According to PBEsol, wurtzite CdO has a min. optical phonon freq. at Γ (imag. as negative) of 54.65 1/cm.
According to PBE+D3(BJ), ordered BiOBr₀.₅I₀.₅ (No. 99) has a min. optical phonon freq. at Γ (imag. as negative) of 55.45 1/cm, a mean high-frequency relative permittivity of 7.303, a long-wavelength index of refraction (isotropic average) of 2.702 and a Δn (n_e − n_o) of -0.433.